First-principles data

According to scalar-relativistic r2SCAN, an isolated neutral N–Ba atom pair (lowest electronic state found, classical scattering by the repulsive part of the potential, N striking Ba at rest, by laboratory energy) (remark: not checked against measurements) has a nuclear stopping cross-section εn at an incident energy of 110 eV of 56.7 eV Å², a nuclear stopping cross-section εn at an incident energy of 331 eV of 101 eV Å², a nuclear stopping cross-section εn at an incident energy of 1102 eV of 161 eV Å² and a nuclear stopping cross-section εn at an incident energy of 3306 eV of 218 eV Å².
According to r2SCAN ΔSCF on r2SCAN+rVV10 geometries, a Si atom (bonded to H and 3 N) of intact adsorbed SiH(NMe2)3 on bare CoSi2(111), ending in a Si-Co-Si trilayer (coverage 0.91 per nm²) (remark: its lab check passed, but had no case like this; at best metastable, as a reacted form is lower) has an initial-state term of ΔEB(Si 2p3/2) relative to the substrate line of 1.73 eV.
At the rev-vdW-DF2 level, the reaction (CH3)2NNH2* → N(CH3)2* + NH2* on Rh(111) precovered with 6.0 N per nm² (1.01 nm² cell) (remark: this method missed its lab check on clean surfaces' barriers; the layer has a lower arrangement that the search missed; the layer rearranges into a higher form than its reference, and a lower one may exist; any barrier to entering the layer is left out) shows a transition-state energy referenced to the vapour-phase reactant of -1.02 eV.
According to ωB97M-V//r2SCAN+rVV10, HfF4 adsorbed on amorphous SiO2 (OSiMe3: 2.1 nm⁻², OH: 2.1 nm⁻²) (coverage 0.69 per nm², intact) (remark: not checked against measurements; distant slab atoms move, so it may depend on the cell's size; one small patch, and a learned potential made the glass; the surface is metastable, as it has a lower form) has an Ead (negative values indicate attraction to the surface) of -1.47 eV.
According to r2SCAN+rVV10, the reaction Ga* + 3 F* + 2 Al(CH3)3(g) → Ga vacancy + GaF(CH3)2(g) + 2 AlF(CH3)2(g) at a top Ga atom (originally bonded to 3 F and 2 O) on surface-fluorinated β-Ga2O3(010), 11.6 F nm⁻² (1.37 nm² cell) (remark: this method missed its lab check on which materials etch; the surface is metastable, as it has a lower form) has a ΔE_overall per atom removed of 2.26 eV.
At the r2SCAN+rVV10 level, an isolated Cu adatom at an Al-alloyed close-packed step edge on Cu(100) (Al in alternate edge sites) (remark: this method missed its lab check on metal adatoms; the added element's arrangement is assumed) shows an adatom adsorption energy at the lower step edge, referenced to the isolated atom (negative if bound) of -3.844 eV.
According to CCSD(T)//ωB97X-D3(BJ), the gas-phase electron-impact dissociative ionization HfOCl2 + e⁻ → O⁺ + HfCl2 + 2e⁻ (remark: not checked against measurements; spin-contaminated) has a thermochemical onset at 0 K of 20.74 eV.
According to r2SCAN+rVV10//rev-vdW-DF2, SiCl adsorbed on Si-terminated Mo5Si3(110) (remark: the same calculation in rev-vdW-DF2 missed its lab check) has a formation energy relative to SiH4(g), HCl(g) and H2(g) of -1.48 eV.
According to r2SCAN+rVV10//rev-vdW-DF2, the dissociation of adsorbed AlH(CH3)I into adsorbed AlHI and CH3 on the Al-terminated Al3Ta(110) surface (remark: the same calculation in rev-vdW-DF2 missed its lab check; the saddle has no imaginary mode on a rigid slab) has an ETS − EIS, with the adsorbed reactant as initial state of 0.86 eV and a transition-state energy referenced to the vapour-phase reactant of -1.47 eV.
According to CCSD(T)//ωB97X-D3(BJ), the gas-phase dissociative ionization e⁻ + Si2 → Si⁺ + Si + 2 e⁻ (parent molecule: disilicon) (remark: not checked against measurements) has a thermochemical onset at 0 K of 11.33 eV.
According to ωB97M-V/SMD//B3LYP-D4, the second intermediate in the aqueous cleavage of the Ga-As bond of Ga(OH)2(H2O)-AsH2 (a cluster model of GaAs) by H3PO4 (3 further explicit waters, etchant at 1 mol/L, a path on which the metal first binds the new group; at this point: with the bond whole and a new group other than water on the metal) has a Ga-As Wiberg bond order (bond to the leaving group) of 0.76, a central Ga atomic charge (IAO) of 1.20 e and an IAO charge q(As) of the leaving atom of 0.45 e.
At the rev-vdW-DF2 level, Ni(dmap)2 adsorbed on Ni-terminated δ-Ni2Si(100) (axes b < a < c) precovered with 5.1 I per nm² (1.57 nm² cell, dmap: 1-dimethylamino-2-propoxide) shows an internal C-C bond length of the adsorbate of 1.52 Å, a Ni-O bond length of the adsorbed species of 1.81 Å, a C-O bond length of the adsorbed species of 1.42 Å, a Ni-N bond length of the adsorbed species of 1.94 Å and a longest carbon-nitrogen bond length in the adsorbate of 1.50 Å.
According to r2SCAN ΔSCF, an O atom (neighbours Zn at 1.94 Å (which has 4 O), Zn at 2.05 Å (5 O), In at 2.09 Å (5 O), In at 2.24 Å (5 O); 2.53 Å from the defect) at interstitial H (charge -1; as H on metal; nearest metals Zn at 1.6 Å, Zn at 1.8 Å, In at 2.2 Å, Zn at 2.6 Å and Zn at 3.4 Å) in amorphous In-Zn oxide (In:Zn = 1:3) (remark: not checked against measurements; a learned potential made the glass; usually not the lowest form at this charge; includes a lasting rearrangement of the glass; without the cell's charged background, about 0.2 eV higher per unit of positive charge) has an O 1s BE shift vs. mean O BE of the defect-free film of 0.10 eV.
At the ωB97M-V/SMD//B3LYP-D4 level, the attack of aqueous F⁻ on the oxide of SiGe (modeled by the Ge(OH)3-OSiH3 cluster) with rupture of the Ge–O bond (3 further explicit waters, etchant at 1 mol/L, associative path) (remark: this method missed its lab check; the change with temperature is unreliable) shows a free energy of activation ΔG_act (80 °C, max. rise from reactants or any prior minimum) of 66.9 kJ/mol and a decadic logarithm of the Eyring–Polanyi rate per bond in s⁻¹ at 80 °C with etchant at 1 mol dm⁻³ of 3.0.
According to transition-state theory with Eckart tunneling on ωB97M-V//ωB97X-D3(BJ), the gas-phase oxidative addition Rh(C2H4)Cp + CH3OH → RhH(C2H4)(CH3O)Cp (remark: this method missed its lab check on rates; may be far slower at low pressure) has a base-10 logarithm of the limiting high-pressure rate constant k∞ in cm³ molecule⁻¹ s⁻¹ at 100 °C of -18.5, a base-10 logarithm of the limiting high-pressure rate constant k∞ in cm³ molecule⁻¹ s⁻¹ at 200 °C of -17.8, a base-10 logarithm of the limiting high-pressure rate constant k∞ in cm³ molecule⁻¹ s⁻¹ at 300 °C of -17.2 and a base-10 logarithm of the limiting high-pressure rate constant k∞ in cm³ molecule⁻¹ s⁻¹ at 400 °C of -16.8.
According to r2SCAN+rVV10, a freestanding (101)-oriented Hf0.5Zr0.5O2 thin film 12 cation layers thick, cut from the ferroelectric orthorhombic Pca2_1 phase (polar axis c, Hf and Zr in alternate planes, with 3 H2O taken up on each face and 1 × (H⁺ taken off on the positive face and H⁺ added on the negative face) per 37 Å² cell) (remark: not checked against measurements) has a mean nearest-neighbor cation–anion distance in cation layer 1 from the polarization's positive face of 2.104 Å, a mean nearest-neighbor cation–anion distance in cation layer 2 from the polarization's positive face of 2.167 Å, a mean nearest-neighbor cation–anion distance in cation layer 3 from the polarization's positive face of 2.139 Å, a mean nearest-neighbor cation–anion distance in cation layer 4 from the polarization's positive face of 2.141 Å, a mean nearest-neighbor cation–anion distance in cation layer 5 from the polarization's positive face of 2.140 Å and a mean nearest-neighbor cation–anion distance in cation layer 6 from the polarization's positive face of 2.140 Å.
At the RPBE + harmonic transition-state theory on rescaled rev-vdW-DF2 geometries and vibrations level, O diffusion into the Si-terminated IrSi(011) surface (axes b < a < c, 1.3 O atoms/nm², from its most stable site on the surface to that up to 2.15 Å deep) (remark: not checked against measurements) shows a rate constant at 200 °C expressed as log₁₀(k/s⁻¹) of -17.3, a rate constant at 300 °C expressed as log₁₀(k/s⁻¹) of -12.0 and a rate constant at 400 °C expressed as log₁₀(k/s⁻¹) of -8.4.
At the LAK on r2SCAN geometries level, an O atom (bonded to 1 Ga and 2 Zn; 2.73 Å from the defect) at an O vacancy holding one H (charge +1; as H on metal; the missing O was bonded to 1 In and 3 Zn; nearest metals In at 2.0 Å, Zn at 2.1 Å, Zn at 2.2 Å, Zn at 2.7 Å and Zn at 3.2 Å) in amorphous indium gallium zinc oxide with an atomic ratio of In:Ga:Zn = 3:1:1 (remark: such values missed their lab check; a learned potential made the glass; the sign means little, as η is near 1) shows a ¹⁷O quadrupolar coupling constant C_Q of 4.00 MHz.
At the PBEsol ΔSCF on r2SCAN+rVV10 geometries level, a surface Hf atom (bonded to 7 O; 2.5 Å below the adsorbate-free surface's top heavy atom) beside intact adsorbed AlMe3 on HfO2 (amorphous, 6.7 surface OH per nm²) (coverage 0.84 per nm²) (remark: its lab check passed, but had no case like this; one small patch, and a learned potential made the glass; its calibration, in a metal, may not carry over; a bond of the surface opens; less sure for a transition metal in a compound) shows a Hf 4f7/2 binding energy (referenced to the vacuum level of the adsorbate-free surface, calibrated to one measured line) of 20.75 eV.
At the DFT (PBEsol) level, a (011) twin grain boundary in MnP-type NiSi decorated with interstitial O atoms (1.51 solute atoms per nm²) (remark: not checked against measurements) shows an energy of segregation from the same kind of site in bulk NiSi to the most stable site (negative if bound) of -0.16 eV.
At the ωB97M-V without VV10//ωB97X-D3(BJ) level, gaseous Co(CO)(NO) (name: carbonyl(nitrosyl)cobalt) (remark: spin-contaminated) shows a permanent electric dipole moment of 3.14 D.
According to HSE06 hybrid DFT, Er_{Ti} in rutile (titanium(IV) oxide) (with the pure elements as reservoirs) (remark: a hybrid suits this metal reservoir poorly; the guest's 4f shell is frozen; not checked against measurements) has a formation energy ΔEf with the Fermi level at the center of the bandgap of 0.94 eV, a most stable charge state with the Fermi level at midgap of -1 e, a defect formation energy ΔHD,q (q = +1, EF = EV) of 1.36 eV and a defect formation energy ΔHD,q (q = -1, EF = EV) of 2.64 eV.
At the r2SCAN-D4//ωB97X-D3(BJ) level, the gas-phase dissociative ionization e⁻ + PbS → Pb⁺ + S + 2 e⁻ (remark: not checked against measurements) shows a thermochemical onset at 0 K of 10.98 eV.
At the r2SCAN meta-GGA level, an O atom (bonded to 1 In, 1 Ga and 1 Zn; 3.74 Å from the defect) at an O vacancy (charge +2; the missing O was bonded to 1 In, 1 Ga and 1 Zn; nearest metals Zn at 1.7 Å, In at 2.3 Å, Ga at 2.3 Å, Ga at 3.3 Å and Zn at 3.5 Å) in low-density amorphous InGaZnO4 (4.75 g/cm³) (remark: not checked against measurements; a learned potential made the glass; without the cell's charged background, about 0.2 eV higher per unit of positive charge; with the core hole its sign may differ) shows an initial-state chemical shift of the O 1s binding energy from its mean in the defect-free film of 0.26 eV and an initial-state O 1s core-level shift (CLS) from the same atom's binding energy in the pristine structure of 0.22 eV.